DFT results

HBr-adsorbed Si(100) (θ = 6.8 HBr/nm², clean starting surface: p(2×2), buckled dimers), cell area 1.18 nm² by r2SCAN+rVV10 (remark: a rebuilt layer, which a real surface needn't reach) => mean Bader charge of added Br bonded to 1 Si -0.68 e, r(Br-Si), average bond length for added Br atoms bonded to 1 Si 2.231 Å
hydroxyl-terminated monoclinic-phase ZrO$_{2}$($\bar{1}$11) carrying 4.5 bridging OH groups per nm², after 1.5 OH groups per nm² were each replaced by one F, cell area 1.33 nm² by r2SCAN+rVV10 => mean Bader charge of added F bonded to 1 Zr -0.79 e, r(F-Zr), average bond length for added F atoms bonded to 1 Zr 2.062 Å
hydroxyl-terminated monoclinic-phase HfO$_{2}$(001) carrying 7.6 bridging OH groups per nm², after 3.8 OH groups per nm² were each replaced by one F, cell area 1.05 nm² by r2SCAN+rVV10 => mean Bader charge of added F bonded to 2 Hf -0.77 e, r(F-Hf), average bond length for added F atoms bonded to 2 Hf 2.129 Å
HF-modified α-Al$_{2}$O$_{3}$(0001) (2.9 molecules/nm² adsorbed on the bare surface), cell area 1.37 nm² by r2SCAN+rVV10 => mean Bader charge of added H bonded to 1 O 0.64 e, r(H-O), average bond length for added H atoms bonded to 1 O 0.970 Å
initially bare Mo(110), after adsorbing 7.2 S per nm², 0.84 nm² cell by r2SCAN+rVV10 => mean Bader charge of added S bonded to 3 Mo -0.78 e, r(S-Mo), average bond length for added S atoms bonded to 3 Mo 2.416 Å
hydroxylated cubic bixbyite In$_{2}$O$_{3}$(111) (initial bridging OH density 3.4 nm⁻²) at an adsorbed HF coverage of 2.3 nm⁻², cell area 1.78 nm² by r2SCAN+rVV10 (remark: a rebuilt layer, which a real surface needn't reach) => mean Bader charge of added F bonded to 1 In -0.78 e, r(F-In), average bond length for added F atoms bonded to 1 In 2.049 Å
Rh(111) slab, initially bare, with H surface coverage of 5.4 atoms per square nanometre, cell area 0.75 nm² by r2SCAN+rVV10 (remark: its electronic state is in doubt; r2SCAN+rVV10's magnetism here may be an artefact) => mean Bader charge on adsorbed H coordinated to 3 Rh at the fcc site -0.18 e, average H-Rh bond length for added H at an fcc hollow site bonded to 3 Rh 1.844 Å
clean rutile TiO$_{2}$(110) surface after O → 2 Br exchange at 5.2 O sites per nm², cell area 1.15 nm² by r2SCAN+rVV10 (remark: a rebuilt layer, which a real surface needn't reach; sensitive to the slab's thickness) => mean Bader charge of added Br bonded to 2 Ti -0.54 e, r(Br-Ti), average bond length for added Br atoms bonded to 2 Ti 2.629 Å
(10$\bar{1}$0) surface of wurtzite ZnO with 0.7 HF per nm² adsorbed on the bare surface, cell area 1.34 nm² by r2SCAN+rVV10 => mean Bader charge of added F bonded to 2 Zn -0.76 e, r(F-Zn), average bond length for added F atoms bonded to 2 Zn 2.003 Å
Al(110) slab, initially bare, with N surface coverage of 8.9 atoms per square nanometre, cell area 0.90 nm² by r2SCAN+rVV10 (remark: a rebuilt layer, which a real surface needn't reach) => mean q$_{Bader}$ of added N (bound to 4 Al, at least one of them > 0.6 Å above the N) -2.59 e, avg. N-Al bond length (added N bonded to 4 Al, ≥1 of them over 0.6 Å above it) 1.925 Å
hydroxylated rutile SnO2(110), with 4.7 terminal OH and 4.7 bridging OH per nm², after adsorbing 1.6 HF per nm², cell area 1.29 nm² by r2SCAN+rVV10 (remark: sensitive to the slab's thickness) => mean Bader charge of added F bonded to 1 Sn -0.76 e, r(F-Sn), average bond length for added F atoms bonded to 1 Sn 1.976 Å
initially bare amorphous InGaZnO4, after adsorbing 7.7 HCl per nm², 1.16 nm² cell by r2SCAN+rVV10 (remark: a rebuilt layer, which a real surface needn't reach; one patch of a glass that a learned potential made) => mean Bader charge of added H bonded to 1 O 0.62 e, r(H-O), average bond length for added H atoms bonded to 1 O 0.980 Å